DFT results

bare Ni(111) substrate, ordered monolayer of the sulfonic acid C8H18O3S (R-SO3H → RSO3* + ½ H2, R = octyl), 4.81 molecules per square nanometre, with 1 in the computational cell; r2SCAN+rVV10 on rev-vdW-DF2 geometries (remark: not checked against measurements; uncertain by about 0.2 μB); spin moment of the ferromagnetic slab after coating minus that before 0.1 μB per molecule